Q: What does transition-state theory on r²SCAN+rVV10 give for a single iridium atom on the (111) face of platinum (remark: this method missed its lab check on barriers)?
A: The rate per path of hopping in the easiest direction (25 °C) is 1.5e+06 s⁻¹, the rate per path of hopping in the easiest direction (100 °C) is 2.7e+07 s⁻¹, the rate per path of hopping in the easiest direction (250 °C) is 7.7e+08 s⁻¹ and the rate per path of hopping in the easiest direction (400 °C) is 4.9e+09 s⁻¹.

Task: estimate the transition-state theory on r²SCAN+rVV10 result for a single cobalt adatom on the (0001) surface of ruthenium with quarter-monolayer oxygen coverage (remark: not checked against measurements; functionals disagree on its spin; the slab's magnetism may be an artefact; the added element's arrangement is assumed; only a scale, as the barrier is under 3 kT).
Answer: rate per path of hopping in the easiest direction (400 °C) 2e+11 s⁻¹

Q: What does transition-state theory on PBEsol give for a lone Ta adatom on 1.5% biaxially compressed Al(111) (remark: not checked against measurements; the prefactor is assumed, and may be tenfold off)?
A: The rate per path of hopping in the easiest direction (25 °C) is 5.9e+09 s⁻¹, the rate per path of hopping in the easiest direction (100 °C) is 3e+10 s⁻¹, the rate per path of hopping in the easiest direction (250 °C) is 2.1e+11 s⁻¹ and the rate per path of hopping in the easiest direction (400 °C) is 6.4e+11 s⁻¹.

Task: estimate the transition-state theory on r²SCAN+rVV10 result for a single Cr adatom on W(100) (remark: this method missed its lab check on barriers; functionals disagree on its spin; the slab's magnetism may be an artefact).
Answer: rate per path of hopping in the easiest direction (25 °C) 5.7 s⁻¹, rate per path of hopping in the easiest direction (100 °C) 1400 s⁻¹, rate per path of hopping in the easiest direction (250 °C) 780000 s⁻¹ and rate per path of hopping in the easiest direction (400 °C) 2.5e+07 s⁻¹

Q: What does transition-state theory on PBEsol with r²SCAN+rVV10's prefactor give for a single zirconium atom on the (100) face of rhodium (remark: the same calculation in r2SCAN+rVV10 missed its lab check on barriers)?
A: The rate per path of hopping in the easiest direction (25 °C) is 0.041 s⁻¹, the rate per path of hopping in the easiest direction (100 °C) is 23 s⁻¹, the rate per path of hopping in the easiest direction (250 °C) is 31000 s⁻¹ and the rate per path of hopping in the easiest direction (400 °C) is 1.7e+06 s⁻¹.

Task: estimate the transition-state theory on PBEsol with r²SCAN+rVV10's prefactor result for a single W adatom on the Cu_0.75Ti_0.25 top layer of Cu(111) (remark: not checked against measurements; the adatom is metastable, as it's lower once it enters or rearranges the surface; the added element's arrangement is assumed; only a scale, as the barrier is under 3 kT).
Answer: rate per path of hopping in the easiest direction (100 °C) 6.6e+10 s⁻¹, rate per path of hopping in the easiest direction (250 °C) 1.4e+11 s⁻¹ and rate per path of hopping in the easiest direction (400 °C) 2.1e+11 s⁻¹